Calculated properties

Rb2LiGaF6 in Fm-3m / DFT-PBEsol / ΔHf: -2.84 eV per atom